Calculated properties

Within r2SCAN meta-GGA, CsAg2ZrF8 (P-1, No. 2) is found to have a theoretical Eg of 0.00 eV.
MgVO2(OH)2 (P2_1/c, No. 14) was studied in HSE06 hybrid DFT, where its theoretical Eg equals 2.35 eV.